We ran rev-vdW-DF2 on the band of the rock of CH3 bonded to C (the highest in wavenumber of 3 such; one mode per cell) at the reacting site after the step O-SiMe3* + AlMe2(OiPr) → O-AlMe(OiPr)* + SiMe4 (earlier: SiMe3(NMe2) binds at O-H and loses NMe2 as HNMe2) on α-cristobalite SiO2(101) with 4.9 single silanols per nm² (1.6 nm² cell) (remark: not checked against measurements; the product may have lower forms) and found that its surface-normal component of the infrared intensity per cell is 3.9 km/mol.